First-principles data

PdNiInSn (P4mm), -2.4% uniaxial strain along [001] by DFT (PBEsol) => mean atomic volume 17 Å^3/atom